{"compound": "CoTl3Na3O8", "space_group": "R-3m", "method": "r²SCAN", "average on-site plus induced spin moment μ_s per Co [μB]": 1}
{"compound": "stannite-type SnFeAg2S4", "method": "r²SCAN", "average on-site plus induced spin moment μ_s per Fe [μB]": 4}
{"compound": "Fe2KCsBr8", "space_group": "P-1", "method": "r2SCAN+U+rVV10", "average on-site plus induced spin moment μ_s per Fe [μB]": 5}
{"compound": "BaCa2CoF8", "space_group": "P2/m", "method": "r2SCAN+U", "average on-site plus induced spin moment μ_s per Co [μB]": 3}
{"compound": "IrBiLi2O6", "space_group": "R3", "method": "r²SCAN", "average on-site plus induced spin moment μ_s per Ir [μB]": 1.99}
{"compound": "MnMg2Rb3Cl9", "space_group": "P-3m1", "method": "r2SCAN+U+rVV10", "average on-site plus induced spin moment μ_s per Mn [μB]": 5}
{"compound": "Tc2FeRbO8", "space_group": "P-3m1", "method": "r²SCAN", "average on-site plus induced spin moment μ_s per Fe [μB]": 2.99}
{"compound": "NiCu2GeO4", "space_group": "Fmm2", "method": "r²SCAN", "average on-site plus induced spin moment μ_s per Ni [μB]": 2.03}
{"compound": "CdRbCs2F6", "space_group": "Fm-3m", "method": "r²SCAN", "average on-site plus induced spin moment μ_s per Cd [μB]": 0.34, "average on-site plus induced spin moment μ_s per F [μB]": 0.11}
{"compound": "RuGa2BiO8", "space_group": "Cmmm", "method": "r²SCAN", "average on-site plus induced spin moment μ_s per Ru [μB]": 0.92}
{"compound": "alpha-cupric iodate", "method": "r²SCAN", "average on-site plus induced spin moment μ_s per Cu [μB]": 1}
{"compound": "Ni2CoW", "space_group": "I-4m2", "method": "r²SCAN", "average on-site plus induced spin moment μ_s per Co [μB]": 0.63}
{"compound": "CoF2 (cobaltous fluoride)", "space_group": "Pnma", "method": "r2SCAN+U", "average on-site plus induced spin moment μ_s per Co [μB]": 3}
{"compound": "TiHfCl6", "space_group": "P-31c", "method": "r2SCAN+U+rVV10", "average on-site plus induced spin moment μ_s per Ti [μB]": 2}
{"compound": "PdAg6F8", "space_group": "P-31m", "method": "r²SCAN", "average on-site plus induced spin moment μ_s per Pd [μB]": 2}
{"compound": "AgHfGeO5", "space_group": "C2/c", "method": "r²SCAN", "average on-site plus induced spin moment μ_s per Ag [μB]": 1}
{"compound": "Sc6CSb2", "space_group": "Fm-3m", "method": "r²SCAN", "average on-site plus induced spin moment μ_s per Sc [μB]": 0.68}
{"compound": "La4GeBi2", "space_group": "I-42d", "method": "r²SCAN", "average on-site plus induced spin moment μ_s per La [μB]": 0.43}
{"compound": "In2Co3V", "space_group": "P4/mmm", "method": "r²SCAN", "average on-site plus induced spin moment μ_s per V [μB]": 0.23}
{"compound": "cubic perovskite thallium manganese trifluoride", "method": "r2SCAN+U", "average on-site plus induced spin moment μ_s per Mn [μB]": 5}
{"compound": "IrBaSbO6", "space_group": "P312", "method": "r²SCAN", "average on-site plus induced spin moment μ_s per Ir [μB]": 2}
{"compound": "CrCoO3", "space_group": "R-3", "method": "r²SCAN", "average on-site plus induced spin moment μ_s per Cr [μB]": 2.9}
{"compound": "RhNa3F7", "space_group": "Cm", "method": "r²SCAN", "average on-site plus induced spin moment μ_s per Rh [μB]": 1}
{"compound": "NiCeCsS3", "space_group": "Cmcm", "method": "r2SCAN+rVV10", "average on-site plus induced spin moment μ_s per Ni [μB]": 1}
{"compound": "MoV2TiO6", "space_group": "R3", "method": "r²SCAN", "average on-site plus induced spin moment μ_s per Mo [μB]": 2.34}
{"compound": "PdGdKO3", "space_group": "C2/m", "method": "r²SCAN", "average on-site plus induced spin moment μ_s per Gd [μB]": 7}
{"compound": "NaCuC2O6", "space_group": "R-3", "method": "r²SCAN", "average on-site plus induced spin moment μ_s per Cu [μB]": 2}
{"compound": "Sc2NiNa3O6", "space_group": "C2/m", "method": "r2SCAN+U", "average on-site plus induced spin moment μ_s per Ni [μB]": 1}
{"compound": "IrRh2MnO8", "space_group": "Cmmm", "method": "r²SCAN", "average on-site plus induced spin moment μ_s per Mn [μB]": 1.56}
{"compound": "UNiBa2O6", "space_group": "Fm-3m", "method": "r2SCAN+U", "average on-site plus induced spin moment μ_s per Ni [μB]": 2}
{"compound": "CrCa3N3", "space_group": "Cmcm", "method": "r²SCAN", "average on-site plus induced spin moment μ_s per Cr [μB]": 1}
{"compound": "CoP (cobalt monophosphide)", "space_group": "Pnma", "method": "r²SCAN", "average on-site plus induced spin moment μ_s per Co [μB]": 0.29}